First-principles data

- clean (10-10) surface of AlN, surface N atom (bonded to 3 Al, and to C of the adsorbate; level with the adsorbate-free surface's top heavy atom) beside intact adsorbed Ru(EtCp)2, areal coverage of 0.59 per square nanometer: r2SCAN+rVV10 (remark: partly dissociated, with a bond stretched by over 18%) distance from N to its nearest bonded Al neighbour 1.90 Å, longest N–Al bond length 1.94 Å, r(N_surf–C_ads) 1.47 Å